Computed values

Within HSE06, CdSnGe2As4 (I-4) is found to have an electronic DOS in a window of about ±0.4 eV centered on the Fermi energy of 0.333 states/eV per atom.

cubic W-V compound W3V (Fm-3m, #225) was studied in PBEsol, where its electronic DOS in a window of about ±0.4 eV centered on the Fermi energy equals 0.447 states/eV per atom and its highest Γ-point phonon frequency of the simulation cell equals 287.5 cm⁻¹.

Within HSE06+D3(BJ), tetragonal niobium vanadium selenide Nb3VSe2 (P4mm, #99) is found to have an electronic DOS in a window of about ±0.4 eV centered on the Fermi energy of 0.419 states/eV per atom.

monoclinic HfGe3S2Se6 (Pm, #6) was studied in r2SCAN+D3(BJ), where its electronic DOS in a window of about ±0.4 eV centered on the Fermi energy equals 0.200 states/eV per atom.

Within LDA, cubic zinc germanide Zn2Ge (Fm-3m, #225) is found to have an electronic DOS in a window of about ±0.4 eV centered on the Fermi energy of 0.254 states/eV per atom and a highest Γ-point phonon frequency of the simulation cell of 223.2 cm⁻¹.

Within optB88-vdW, monoclinic Sr2GeTe5 (Cm, #8) is found to have an electronic DOS in a window of about ±0.4 eV centered on the Fermi energy of 0.204 states/eV per atom.

Al6GaN3As4 (R3m) was studied in HSE06, where its electronic DOS in a window of about ±0.4 eV centered on the Fermi energy equals 0.038 states/eV per atom.

Within PBEsol, orthorhombic ordered YZrIr2Al0.5Ga0.5 (C222, #21) is found to have an electronic DOS in a window of about ±0.4 eV centered on the Fermi energy of 0.687 states/eV per atom and a highest Γ-point phonon frequency of the simulation cell of 359.3 cm⁻¹.